Crystal; System; Method; Remark; Smallest distance between an ruthenium atom and any tungsten atom [angstrom]; min. Ru-Ru interatomic distance, d_min [angstrom]; q_Bader(Ru solute) [e]; Dilation normal to the GB plane relative to the clean GB [angstrom]
Ru at the Σ5 (310)[001] symmetric tilt grain boundary in bcc W; substituting for W, 6.3 solute atoms per nm²; r2SCAN meta-GGA; the solute changed the boundary's structure; 2.48; 3.17; -0.71; -0.11